DFT results

Task: estimate the AM05 result for Sb_Te^× in AuSbTe2 in Cmmm (32 atoms per supercell, pure elements as reference) (remark: doubtful: it includes the strain energy of another functional's geometry).
Answer: formation energy -0.10 eV

Q: What does r²SCAN give for a neutral Si-on-C antisite in SnSi4C in Imm2 (30-atom cell, from the pure elements)?
A: The formation energy is -1.63 eV.

Task: estimate the DFT-LDA result for a neutral H interstitial in Ca4ZnSn2 in R-3m (28-atom cell, from the pure elements) (remark: doubtful: it includes the strain energy of another functional's geometry).
Answer: formation energy 0.19 eV

Q: What does GGA-PBEsol give for V_Cu^× (next to 2 Cu, 3 In and 4 Sn) in Cu4In3Sn in Pmm2 (32 atoms per supercell, pure elements as reference)?
A: The formation energy is 0.40 eV.

Q: What does HSE give for V_O^× (2-fold site) in CuTi2O5 in C2/c (32 atoms per supercell, pure elements as reference) (remark: doubtful: it includes the strain energy of another functional's geometry)?
A: The formation energy is 4.75 eV.

Task: estimate the PET-OMAD-S (machine-learned potential) result for Cu_i^× in Co2AgCu2Al5 in Cm (30 atoms per supercell, pure elements as reference).
Answer: formation energy -0.12 eV

Q: What does r²SCAN give for In_Sc^× (site 1 of 2) in Sc4InGeC2 in P-6m2 (32 atoms per supercell, pure elements as reference)?
A: The formation energy is 2.53 eV.

Task: estimate the PET-OMat-S (machine-learned potential) result for V_Pd^× (site 1 of 2) in Pd2Ni12Ge7 in P-6 (42 atoms per supercell, pure elements as reference).
Answer: formation energy 1.13 eV

Q: What does r²SCAN give for Ar_i^× in AcMnOTe2 in C2/m (30 atoms per supercell, pure elements as reference) (remark: not the ground state)?
A: The formation energy is 4.46 eV.

Task: estimate the SOGGA11 result for a neutral V vacancy (site 2 of 2) in V2FeGa in Ama2 (32-atom cell, from the pure elements) (remark: doubtful: it includes the strain energy of another functional's geometry).
Answer: formation energy 1.81 eV

Task: estimate the r2SCAN+rVV10 result for V_Te^× in Pt2S2SeTe in P2/m (24 atoms per supercell, pure elements as reference).
Answer: formation energy 1.33 eV

Task: estimate the DFT-LDA result for a neutral Br-on-Pb antisite (site 2 of 2) in KNaPb2Br6 in R3 (30-atom cell, from the pure elements) (remark: doubtful: it includes the strain energy of another functional's geometry).
Answer: formation energy 3.23 eV

Q: What does MACE-MPA-0 (machine-learned potential) give for V_Al^× (site 1 of 2) in Sr3Al2Hf3O12 in R3 (40 atoms per supercell, pure elements as reference)?
A: The formation energy is 9.06 eV.

Task: estimate the PET-OMAD-S (machine-learned potential) result for v_Nb^× (site 2 of 3) in Nb3WV2C6 in Pm (24 atoms per supercell, pure elements as reference).
Answer: formation energy 4.22 eV

Task: estimate the r2SCAN+SOC result for a neutral Sc vacancy (13-fold site) in Sc9Ga3O2 in P-3m1 (28-atom cell, from the pure elements) (remark: doubtful: it includes the strain energy of another functional's geometry).
Answer: formation energy 0.98 eV

Task: estimate the DFT-LDA result for V_Zn^× (14-fold site) in TaCu2Zn3 in P4/mmm (24 atoms per supercell, pure elements as reference) (remark: doubtful: it includes the strain energy of another functional's geometry).
Answer: formation energy 2.34 eV

Task: estimate the HSE result for O_i^× in HfTi3C2N2 in R-3m (32 atoms per supercell, pure elements as reference) (remark: doubtful: it includes the strain energy of another functional's geometry).
Answer: formation energy 2.19 eV

Task: estimate the vdW-DF2 result for V_Zn^× in MgCd2ZnO4 in P1 (32 atoms per supercell, pure elements as reference) (remark: doubtful: it includes the strain energy of another functional's geometry).
Answer: formation energy 6.00 eV

Task: estimate the HSE result for a neutral Sr vacancy (site 1 of 4) in Sr4Zr4O11 in P1 (38-atom cell, from the pure elements).
Answer: formation energy 2.03 eV

Q: What does PET-OMat-S (machine-learned potential) give for V_Sr^× (next to 12 Pt and 4 Sr) in Sr3Pt8Zn in Cm (36 atoms per supercell, pure elements as reference)?
A: The formation energy is 2.63 eV.

Q: What does r2SCAN+SOC give for Xe_i^× in Ti3Ag3S8 in R-3m (28 atoms per supercell, pure elements as reference) (remark: doubtful: it includes the strain energy of another functional's geometry)?
A: The formation energy is 3.06 eV.

Q: What does r2SCAN+rVV10 give for V_Pd^× (next to 2 Nb, 8 Pd and 2 Zn) in NbPd6Zn in P4/mmm (32 atoms per supercell, pure elements as reference)?
A: The formation energy is 2.01 eV.

Task: estimate the MS-PBEl result for O_i^× in MgRh2Al in Fm-3m (32 atoms per supercell, pure elements as reference) (remark: doubtful: it includes the strain energy of another functional's geometry).
Answer: formation energy 0.56 eV

Q: What does MACE-MPA-0 (machine-learned potential) give for a neutral O vacancy (next to 3 Cd and 1 Sn) in Cd4SnGeO8 in C2/m (28-atom cell, from the pure elements)?
A: The formation energy is 3.32 eV.